compound & symmetry & system & functional & remark & result \\
\hline
TiSi2(001) (Strukturbericht C54, clean surface) & - & Br atom (in Br2Si; bonded to Si, and to Ti of the surface; one of 2 alike) of reacted SiBr4 (split into Br2Si (on Si and Ti) and 2 × Br (on Ti)), adsorption density 0.64 nm⁻² & r2SCAN+rVV10 & the thin slab distorts; the surface is metastable, as it has a lower form; other products may be lower & internuclear distance of the bromine-silicon bond 2.34 Å; d(Br–Ti_surf) 2.84 Å; height z (z = 0 at the top heavy atom of the adsorbate-free surface) 2.8 Å \\
low-cristobalite SiO2(101) carrying 4.9 single (Q³) SiOH groups per 100 Å² & - & reaction OH* + EtOH → OEt* + H2O (surface group's replacement), periodic cell with a 1.63 nm² cross section & transition-state theory on RPBE//r2SCAN+rVV10 & not checked against measurements & log10 reaction rate (s⁻¹ per free site, from the gas, 1 Torr, 100 °C) -19.5; log10 reaction rate (s⁻¹ per free site, from the gas, 1 Torr, 200 °C) -15.3; log10 reaction rate (s⁻¹ per free site, from the gas, 1 Torr, 300 °C) -12.6; log10 reaction rate (s⁻¹ per free site, from the gas, 1 Torr, 400 °C) -10.6; log10(kf/s⁻¹) at 100 °C starting from the adsorbed pre-reaction complex -11.5; log10(kf/s⁻¹) at 200 °C starting from the adsorbed pre-reaction complex -6.6 \\
Zn_Si near the interface of an a-SiO2 layer on a-InGaZnO4 (model #2) & - & a-SiO2 side, 5.7 Å from interface 2, site with 4 O nearest neighbors & hybrid DFT (HSE06) & one site in one model; involves a charge at which the stack's own anions bond to each other; not converged with the cell's size; this method missed its lab check & Fermi level above the amorphous InGaZnO4 VBM at which charge states 0 and -1 have equal formation energy 1.99 eV; trap level (0/-1) below EC of a-InGaZnO4 0.64 eV; Fermi level above the amorphous SiO2 VBM at which charge states 0 and -1 have equal formation energy 3.03 eV; trap level (0/-1) below EC of a-SiO2 4.45 eV \\
t-ZrO2 (110) slab in vacuum (P42/nmc, 6 cation layers) & - & indices w.r.t. 3.6×3.6×5.2 Å cell, O swapped for 2 F on both sides, 1× per side per 26 Å² & r2SCAN+rVV10 & not checked against measurements; the bare film is only metastable; it may have no barrier to the lower form; only metastable & reaction energy relative to the bare film per O replaced by 2 F, consuming HF and releasing H2O (negative if favorable) -2.739 eV; change in ionization potential relative to the bare film (from the bulk VBM, averaged over both surfaces) 0.42 eV \\
monoclinic (P21/c) Hf0.5Zr0.5O2 with Ca on 6.25% of the cation sites and Ta on 12.5% of the cation sites & - & stress-free, one quasi-random Hf13Zr13Ta4Ca2O64 cell & DFT (PBEsol) & - & mean static relative permittivity at constant strain 20.1; lowest principal low-frequency permittivity at constant strain, electronic plus ionic 16.3; intermediate principal low-frequency dielectric constant at constant strain, ionic plus electronic 20.9; highest principal component of the static clamped-strain permittivity 23.1 \\
dissociative electron attachment to Pt(OH)(N,N'-dimethylacetamidinate) in the gas phase, giving Pt(OH)⁻ + the neutral N,N'-dimethylacetamidinyl radical & - & Me-amd: N,N'-dimethylacetamidinato & ωB97M-V//ωB97X-D3(BJ) & not checked against measurements & minimum energy thermochemically required for the reaction at 0 K 2.08 eV \\
EtCp–SiI bond scission in adsorbed cyclo[C(CH2CH3)(SiI)CHCHCHCH] on Co/Si-terminated CoSi2(110) (both fragments adsorbed) & - & - & RPBE//rev-vdW-DF2 & the barrier may be too low, as DFT didn't follow the whole path & reaction barrier measured from the adsorbed reactant 0.82 eV \\
bare bixbyite In2O3(111) & - & surface In atom (bonded to 5 O, and to Cl of the adsorbate; 0.8 Å below the adsorbate-free surface's top heavy atom; one of 2 alike) beside reacted SiHCl3 (split into Cl2HSi (on O) and Cl (on In)), coverage 0.56 per nm² & HSE06 ΔSCF on r2SCAN+rVV10 geometries & its lab check passed, but had no case like this; other products may be lower & ΔEB(In 3d5/2) relative to the substrate line -0.04 eV \\
amorphous gallium zinc oxide (1:2 Ga:Zn) with one O replaced by F & - & where the host O had one 1.85 Å bond to Ga and three bonds to Zn of 2.01, 2.01 and 2.10 Å & DD-PBE0 & a learned potential made the glass; not checked against measurements; one site in one model; may include the glass's own relaxation & Ec − ε(+/−) 0.51 eV \\
ferroelectric orthorhombic HfO2 & - & Y-H pair (Y_{Hf}–H_{i}), charge +1, spin 1/2, about C1 symmetry, nucleus: Hf with 7 O at 2.05 to 2.22 Å, 2.15 Å from the atom with the most spin & DD-PBE0 on HSE06 geometries & the electron may be partly the host's own; the isotropic part lacks core polarization & ¹⁷⁷Hf Fermi contact hyperfine interaction -20.7 MHz; axial part (A∥ − A_iso)/2 of the ¹⁷⁷Hf hyperfine tensor 0.68 MHz \\
A-type La2O3 & - & C substitutional on O, M_tot = 1 μ_B at q = +3, M_tot = 2 μ_B at q = +2, metastable state at q = +2 & DFT (r2SCAN) & one charge is never the lowest (negative U) & mass-weighted lattice relaxation ΔQ between the +3 and +2 charge states 4.68 amu^½ Å; largest atom displacement on changing charge state, +3/+2 0.36 Å \\
reaction Rh(MeCp)(chd)* → Rh(MeCp)* + chd* on Rh(211) precovered with 1.7 (MeCp) per nm² & - & 1.78 nm² cell, chd: 1,3-cyclohexadiene & r2SCAN+rVV10//rev-vdW-DF2 & the same calculation in rev-vdW-DF2 missed its lab check on clean surfaces' barriers; the layer has a lower arrangement that the search missed; DFT didn't follow the whole path; the slab's lower magnetic state isn't used & apparent activation barrier, referenced to the gas-phase reactant -1.62 eV \\
wurtzite-type GaN with gadolinium substituted on 33.3% of the cation sites & - & (0001)-oriented film at +1% epitaxial strain, biaxial, one Ga32Gd16N48 special quasirandom structure, uniform switching through the hexagonal layered (h-BN-type) phase & DFT (PBEsol) & the same calculation in r2SCAN+rVV10 missed its lab check; real films switch at far lower fields & intrinsic Ec from the steepest slope of the path (forward) 26.0 MV/cm; Ec,int from the path's maximum slope, backward direction 26.5 MV/cm \\
cubic Y2O3 & No. 206 & Al-F pair (Al_{Y}–F_{O}), charge +1, C1 symmetry, atom: the defect's Al, with 4 O as neighbours & DFT (r2SCAN) & - & ωE (stiffest axis, all other atoms clamped) 455 1/cm; Einstein wavenumber along the intermediate principal axis (all other atoms fixed) 418 1/cm; ν̃_E (softest axis, all other atoms fixed) 391 1/cm \\
amorphous In-Ga oxide (In:Ga = 2:1) & - & In atom (bonded to 6 O at 2.11 to 2.26 Å), defect-free, quenched sample 8 & HSE06 on r2SCAN geometries & such values missed their lab check, which had only other elements; a learned potential made the glass & quadrupole coupling constant C_Q of ¹¹⁵In 120 MHz \\
loss of one CH3CH(CH2)CH3 ligand from Al(CH3CH(CH2)CH3)2(Cp)* to give Al(CH3CH(CH2)CH3)(Cp)* and CH3CH(CH2)CH3* on the Al/Ru termination of RuAl(110) & - & - & RPBE//rev-vdW-DF2 & the barrier may be too low, as DFT didn't follow the whole path & apparent activation barrier, referenced to the gas-phase reactant -0.09 eV \\
bare Mo(110) surface & - & gain peak (mostly the C-H stretch of CH3 bonded to Mo and Si) in the infrared difference spectrum (after less before, reacting groups only, field normal to the surface, 20 cm-1 line width) of the step SiMe3(NMe2) → SiMe3* + NMe2*, lateral cell size 1.1 nm² & r2SCAN+rVV10 & not checked against measurements; the product may have lower forms & increase in IIR per cell, reported as one line of the same peak amplitude 11 km/mol \\
H interstitial near the GeO2–Ge(111) interface & - & 2.9 Å into the Ge from interface 1, bonded to 1 Ge at charge +1 and to 1 Ge at charge -1, EF at the Ge VBM, vs. H2 molecules & HISS & one site in one model; not checked against measurements & defect formation energy in charge state 0 1.20 eV; defect formation energy in charge state -1 1.82 eV \\
Cu & No. 225 & (100) cleavage with La replacing Cu atoms at the fracture plane, La areal density 3.92 nm⁻², i.e. 1 per 4 in-plane primitive cells, uncharged cell, interlayer spacing 1.79 Å at the cut & r2SCAN+rVV10 on r2SCAN geometries & not checked against measurements & change in rigid work of separation per La atom relative to the pure crystal -1.57 eV; maximum traction under rigid separation (estimated at the r2SCAN peak-traction opening) 17.6 GPa; relative change in cohesive strength vs. the pure crystal (estimated at the r2SCAN peak-stress separation) -30.2 % \\
the aqueous cleavage of the Sc-O bond of ScF2(H2O)-OSc(OH)2(H2O) (a cluster model of Sc2O3) by F⁻ & - & 3 further explicit waters, etchant at 1 mol/L, a path on which the metal first binds the new group & ωB97M-V/SMD//B3LYP-D4 & this method missed its lab check; includes the metal's uptake of water; the metal may hold too few waters; forms with a further bridge, which can be much lower, were left out & ΔGRC relative to isolated reactants (T = 25 °C) -70.8 kJ mol⁻¹; Gibbs free energy of the first intermediate (bond intact, new non-water ligand on the metal) relative to the separated reactants at 25 °C -104.1 kJ mol⁻¹; ΔG‡ of TS2 (2 H transfers) measured from the separated reactants at 25 °C -50.8 kJ mol⁻¹; free energy of intermediate 2, with the bond unbroken and a new non-aqua ligand on the metal centre, relative to the isolated reactants at 25 °C -62.8 kJ mol⁻¹; Gibbs free energy change from the isolated reactants to transition state 3 (scandium–oxygen bond scission) at 25 °C -54.6 kJ mol⁻¹ \\
amorphous In-Ga-Zn oxide (In:Ga:Zn = 1:3:6) & - & Zn atom (bonded to 4 O; 2.84 Å from the defect) at an O vacancy (charge +2; the missing O was bonded to 1 Ga and 3 Zn; nearest metals Zn at 2.0 Å, Zn at 2.5 Å, Zn at 2.8 Å, Zn at 2.8 Å and Ga at 3.0 Å) & LAK on r2SCAN geometries & such values missed their lab check; a learned potential made the glass; includes a lasting rearrangement of the glass & zinc-67 quadrupolar coupling C_Q -13.4 MHz \\
near-interface Zn_Al in an a-Al2O3/a-In3GaZn2O8 stack & - & a-Al2O3 side, 1.2 Å from interface 2, site with 4 O nearest neighbors & HISS & one site in one model; shallow levels aren't counted & stable charge state at the VBM of amorphous In3GaZn2O8 1 e; stable charge state at the CBM of amorphous In3GaZn2O8 -1 e \\
H replacing one Ni atom in the topmost atomic layer of the Ni-terminated (100) surface of δ-Ni2Si & - & b < a < c, H relaxed to the side of the vacancy, includes forming the vacancy & BEEF-vdW on rescaled rev-vdW-DF2 geometries & the same calculation in rev-vdW-DF2 missed its lab check on pure metals; the clean slab may be magnetic & ΔE_sub for H replacing Ni, gas-phase ½ H2 and ferromagnetic solid Ni references 0.50 eV \\
amorphous oxide with a metal composition of In:Ga:Zn = 3:1:1 & - & O atom (neighbours Zn at 1.90 Å (which has 4 O), In at 2.15 Å (5 O), Zn at 2.17 Å (4 O), In at 2.20 Å (5 O); 2.13 Å from the defect) at an O vacancy holding one H (charge +1; as H on metal; the missing O was bonded to 2 In and 2 Zn; nearest metals Zn at 1.5 Å, In at 2.2 Å, In at 2.3 Å, Zn at 2.3 Å and Zn at 3.4 Å) & DFT (r2SCAN) & such values missed their lab check; a learned potential made the glass & C_Q(¹⁷O) -1.55 MHz; EFG asymmetry parameter η 0.26 \\